First-principles data

When Ni2S3 (space group #148) is calculated with r²SCAN + spin-orbit coupling, the magnetocrystalline anisotropy energy per unit volume is 0.0075 MJ/m³ and the magnetic anisotropy energy (MAE) is 0.0037 meV per magnetic atom.
When Zr2Fe3Ru (space group P63/mmc) is calculated with r²SCAN + spin-orbit coupling, the magnetocrystalline anisotropy energy per unit volume is -0.28 MJ/m³ and the magnetic anisotropy energy (MAE) is -0.053 meV per magnetic atom.
We ran r²SCAN + spin-orbit coupling on HfCo2Au (space group #123) and found that its magnetocrystalline anisotropy energy per unit volume is -1.20 MJ/m³ and its magnetic anisotropy energy (MAE) is -0.21 meV per magnetic atom.
When Ni3Ir2 (space group #166) is calculated with r²SCAN + spin-orbit coupling, the magnetocrystalline anisotropy energy per unit volume is 12.7 MJ/m³, the magnetic anisotropy energy (MAE) is 1.6 meV per magnetic atom and the μ₀H_K is 48 T.